Computed values

HfMoCN in P3m1 | GGA-PBEsol | density of states within about 0.2 eV of the Fermi level: 0.358 states/eV per atom | mean Fermi velocity: 3.572 10⁵ m/s